PbSO3 (space group P21/m), (010) surface, 10.6 Å film by HSE06@PBE => conduction band minimum below the vacuum level 2.7 eV
TiInAlMgN$_4$ (space group #156), point defect V$_{Mg}$ (q = 0), supercell size: 32 atoms by PBE (remark: doubtful: the moment doesn't fit the electron count, so bands are partly filled on this k-mesh) => calculated largest eigenvalue gap in the neighborhood of the Fermi level 0.370 eV, calculated highest occupied to lowest unoccupied eigenvalue gap 0.000 eV
NaLaZr2O6 (space group Imm2), Br substituting for O (site 2 of 3), 1 in 18 by AM05 (remark: doubtful: it includes the strain energy of another functional's geometry) => ΔE$_{sub}$ 4.7 eV
ordered CsI$_{0.5}$Br$_{0.5}$ (space group #139), point defect I$_{Br}$ (q = 0), biaxially strained by -0.8% in the (001) plane, supercell of 32 atoms, pure-element chemical potentials by PET-OMat-S (machine-learned potential) => energy of formation 0.5 eV